Computed values

CsLiCdS2 (cesium lithium cadmium sulfide) (space group P3m1) by LDA (VWN) -> hole effective mass (harmonic mean over directions) 0.668 m₀
BeZn2STeSe (space group C2) by r2SCAN+D3(BJ) -> hole effective mass (harmonic mean over directions) 0.342 m₀
BaMg2S3 (barium magnesium sulfide) (space group Immm) by r2SCAN -> hole effective mass (harmonic mean over directions) 0.541 m₀
Na2CdTiO4 (sodium cadmium titanium oxide) (space group I-4) by MS-PBEl -> hole effective mass (harmonic mean over directions) 3.007 m₀
Hg2SiS4 (space group I-42m) by r2SCAN -> hole effective mass (harmonic mean over directions) 0.716 m₀
Be2HgZnS4 (space group Cm) by PBEsol -> hole effective mass (harmonic mean over directions) 0.480 m₀, Hill-averaged shear modulus GH 35.25 GPa, aggregate Young's modulus Y (VRH) 91.93 GPa, VRH Poisson's ratio 0.304, vL (polycrystal) 5.121 km/s
K3RbBeAs2 (potassium rubidium beryllium arsenide) (space group R3m) by r2SCAN+D3(BJ) (remark: doubtful) -> hole effective mass (harmonic mean over directions) 2.603 m₀
NbRhPb (space group F-43m) by LMBJ -> hole effective mass (harmonic mean over directions) 0.428 m₀
AlYO3 (aluminum yttrium oxide) (space group P21/m) by PBEsol (remark: doubtful: two programs disagree under PBEsol) -> hole effective mass (harmonic mean over directions) 1.337 m₀
AgBTe2 (space group I-42d) by OFR2 -> hole effective mass (harmonic mean over directions) 0.226 m₀
YSc2In3Te4S2 (space group C2) by HLE17 -> hole effective mass (harmonic mean over directions) 0.429 m₀
Ba3MgO4 (barium magnesium oxide) (space group R-3c) by r2SCAN+D4 (remark: doubtful) -> hole effective mass (harmonic mean over directions) 1.242 m₀
AuCuInGaSe4 (space group I-4) by HSE06 -> hole effective mass (harmonic mean over directions) 0.178 m₀
In4Al3P6As (space group Cm) by r2SCAN+D3(BJ)-ATM -> hole effective mass (harmonic mean over directions) 0.267 m₀
CsTlTiCl5Br (space group Imm2) by r2SCAN (remark: doubtful) -> hole effective mass (harmonic mean over directions) 1.327 m₀
Pb6CdSe7 (lead cadmium selenide) (space group I4/mmm) by r2SCAN+rVV10 -> hole effective mass (harmonic mean over directions) 0.199 m₀
distrontium titanate (space group Pbam) by r2SCAN+rVV10 -> hole effective mass (harmonic mean over directions) 1.218 m₀
Cs3At2IBr3Cl3 (space group Cm) by r2SCAN+D3(BJ)-ATM (remark: doubtful) -> hole effective mass (harmonic mean over directions) 1.406 m₀
PbGe3O8 (space group Cmmm) by LDA -> hole effective mass (harmonic mean over directions) 1.399 m₀, Hill-averaged shear modulus GH 102.5 GPa, aggregate Young's modulus Y (VRH) 267.2 GPa, VRH Poisson's ratio 0.303, vL (polycrystal) 6.969 km/s
Cs2TeSOF4 (space group Cm) by r2SCAN+D4 (remark: doubtful) -> hole effective mass (harmonic mean over directions) 4.613 m₀
ordered Cs0.4Li0.6H (space group C2/m) by optB88-vdW -> hole effective mass (harmonic mean over directions) 1.038 m₀
CaMgSe2 (calcium magnesium selenide) (space group R-3m) by GLLB-SC -> hole effective mass (harmonic mean over directions) 0.493 m₀
LaInSe2 (lanthanum indium selenide) (space group P21) by rMS-RPBEl (remark: doubtful: the gap is so narrow that the bands may be inverted) -> hole effective mass (harmonic mean over directions) 0.206 m₀
Ca2SrCl6 (space group P-62m) by r2SCAN (remark: doubtful) -> hole effective mass (harmonic mean over directions) 1.121 m₀